{"compound": "Ru(0001) with one fcc-bound H atom per top-layer Ru atom", "system": "Br atom (bonded to Ru of the surface) of reacted Br2 (split into 2 × Br (on Ru)), at a coverage of 0.99/nm²", "method": "r²SCAN on r²SCAN+rVV10 geometries", "remark": "other products may be lower", "ground-state Bader charge of Br [e]": -0.41, "Bader charge of Br with the core hole (hole charge included) [e]": 0.04, "screening electrons gained by the adsorbate with the core hole (Bader count, which overstates charge transfer)": 0.61}
{"compound": "O1 Zn1", "space_group": "#186", "system": "Br solute atom at an O lattice site near the I2 SF on (0001), charge state +1", "method": "r2SCAN", "Bader charge of Br at the site nearest the fault plane [e]": -0.55, "shortest interatomic distance from Br at the site adjacent to the fault plane (closest site) [Å]": 2.456, "QTAIM charge of Br at a site remote from the fault [e]": -0.56, "nearest-neighbor distance of Br far from the fault [Å]": 2.459}
{"compound": "clean Si(100)-p(2×2) surface with asymmetric dimers", "system": "Br atom (bonded to Si of the surface) of reacted HBr (split into Br (on Si) and H (on Si)), at a coverage of 0.85/nm²", "method": "r²SCAN on r²SCAN+rVV10 geometries", "remark": "other products may be lower", "ground-state Bader charge of Br [e]": -0.68, "Bader charge of Br with the core hole (hole charge included) [e]": 0.03, "screening electrons gained by the adsorbate with the core hole (Bader count, which overstates charge transfer)": 0.29}
{"compound": "bare monoclinic HfO2(-111)", "system": "Br atom (bonded to H, and to Hf of the surface) of intact adsorbed HBr, coverage 0.76 per nm²", "method": "r²SCAN on r²SCAN+rVV10 geometries", "remark": "at best metastable, as a reacted form is lower", "ground-state Bader charge of Br [e]": -0.12, "Bader charge of Br with the core hole (hole charge included) [e]": 0.41, "screening electrons gained by the adsorbate with the core hole (Bader count, which overstates charge transfer)": 0.15}